DFT results

adsorbate-free β-Ga₂O₃(010), Cl atom (bonded to 2 Ga of the surface) of reacted SiHCl3 (split into Cl2HSi (on Ga and O) and Cl (on Ga)), adsorbed at an areal density of 0.73/nm²
functional: r2SCAN+rVV10
remark: the surface is metastable, as it has a lower form; other products may be lower
min. Cl-Ga bond length (to surface): 2.27 Å
longest adsorbate–surface Cl–Ga bond: 2.41 Å
Δz above the uppermost heavy atom of the adsorbate-free surface: 1.6 Å